First-principles data

Task: estimate the DD-RSH-CAM result for Er on W's site in 2H-WSe2 (space group P63/mmc).
Answer: nearest-neighbor Er-Se distance (charge state 0) 2.69 Å, Δr(Er) from the lattice site, q = 0 0.02 Å, nearest-neighbor Er-Se distance (charge state -1) 2.68 Å, Δr(Er) from the lattice site, q = -1 0.01 Å, nearest-neighbor Er-Se distance (charge state -2) 2.69 Å and Δr(Er) from the lattice site, q = -2 0.01 Å